We ran r2SCAN on Mnᵢ migration in HfSiO₄ [I4₁/amd] (zircon-type, q=0, unpaired electrons: 3) and found that its energy barrier for migration along [0 0 1] is 0.03 eV and its activation barrier for 3D migration (upper bound) is 2.70 eV.

When SnGeAsP [P3m1] is calculated with r2SCAN+rVV10, the energy per unit area required to peel a layer from the bulk is 28.1 meV/Å^2, the E_exf is 97 meV atom⁻¹ and the rigid-layer exfoliation energy is 34.2 meV/Å^2.

We ran r2SCAN+rVV10 on the (001) surface of HoZrSb [I4/mmm] (Ho termination above Sb) and found that its surface energy σ is 1.08 J/m2.

When the (0001) surface of CaMg₂Bi₂ [P3̄m1] (Mg termination above Bi) is calculated with r2SCAN+rVV10, the displacement of surface magnesium atoms away from the middle of the slab is -0.25 Å.